Computed values

## α-NiAs₂, r2SCAN-optimized geometry with lattice parameters a < b < c
HSE results
ballistic conductance per unit area across the (111) plane: 0.106 ×10¹⁵ S/m²

## first transition state in the aqueous cleavage of the Zr-N bond of ZrF3-NHZr(OH)3 (a cluster model of the oxidised surface of a nitride of Zr) by HF with H3O⁺, 3 further explicit waters, etchant at 1 mol/L, its parts already together, a path on which the metal first binds the new group; at this point: Zr-F forms
B3LYP-D4/C-PCM results
r(Zr–N_leaving): 2.270 Å
imaginary frequency magnitude: 122 1/cm
zirconium–fluorine separation along the forming bond: 3.057 Å
∠(forming bond, bond to LG): 67 deg